Simulation summary

r²SCAN+U gives Cs4Ni3FeO8 (space group No. 8) a heat of formation of -1.33 eV atom⁻¹.